Simulation summary

We ran r2SCAN+rVV10 on Rb2Ag2SnCl6 (C2/m) and found that its energy separation ΔE to the next valence band is 0.85 eV.
We ran r2SCAN+rVV10 on C2H2N10Rb2 (P21/c) and found that its energy separation ΔE to the next valence band is 0.00 eV.